Computed values

With r2SCAN+rVV10, we obtain for a C atom (in C3H9Si; bonded to 3 H and Si; C-Si 1.86 Å; one of 2 alike) of the adsorbed product of the step SiMe3(NMe2) → SiMe3* + NMe2* on bare GaN(10-10) (coverage 1.01 per nm²) (remark: the product may have lower forms) a d_C-H of 1.09 Å and a height above the topmost non-hydrogen atom of the adsorbate-free surface of 2.9 Å.